[r2SCAN] TiZrHfPb3O9 (P3m1), +2% biaxial strain parallel to (0001): lattice constant a = 5.883 Å, lattice constant c = 7.060 Å, density = 8.501 g/cm³, mean distance to the nearest neighbour = 2.088 Å, shortest distance from Ti to its first shell of neighbours = 1.921 Å, strain normal to the (0001) plane = -1.425 %
[PBE] ordered ScGa0.5Al0.5O3 (P-6m2), uniaxial [0001] strain of +1.6%: hole mass (harmonic mean over directions) = 1.216 m_e
[PET-MAD-S 1.6 (machine-learned potential)] δ-MoN (P6_3mc), optimized at 10 GPa from an initial P63mc cell: enthalpy relative to the NiAs type structure = -20.92 meV/atom
[PBE0@PBE] K2SbNbO6 (Pmm2), -2% biaxial strain parallel to (100): calculated smallest direct gap = 4.117 eV